Computed values

Crystal & Symmetry & Case & Functional & Remark & Result \\
\hline
HfZr3Se8 & C2/m & +1.2% uniaxial strain along [100] & r²SCAN & - & maximum distance from Zr to its first-shell neighbors 2.965 Å; average transverse strain -0.192 % \\
CuGa2O4 & Fd-3m & - & revPBE & not the ground state & net spin moment 0.00 μB per atom \\